Calculated properties

Formula, Space group, System, Functional, Remark, ²⁷Al isotropic hyperfine coupling constant [MHz], ²⁷Al dipolar hyperfine coupling b (A_∥ = a_iso + 2b) [MHz]
wurtzite AlN, P6₃mc, "Zr on the Al site complexed with B on the Al site (ZrAl–BAl), charge 0, spin 1/2, about C1 symmetry, nucleus: Al with 4 N at 1.87 to 1.94 Å, 2.89 Å from the atom with the most spin", PBEsol on HSE06 geometries, the isotropic part lacks core polarization, 1.43, 3.17
sapphire (Al₂O₃), -, "Mg on the Al site complexed with C on the O site (MgAl–CO), charge 0, spin 1/2, about C1 symmetry, nucleus: Al with 5 O at 1.85 to 1.98 Å and 1 C at 2.05 Å, 2.05 Å from the atom with the most spin", DD-PBE0 on HSE06 geometries, the isotropic part lacks core polarization, 48.8, 7.40